Computed values

With B3LYP, we obtain for strontium metaborate (Cccm) a Debye temperature from elastic wave velocities of 573.4 K.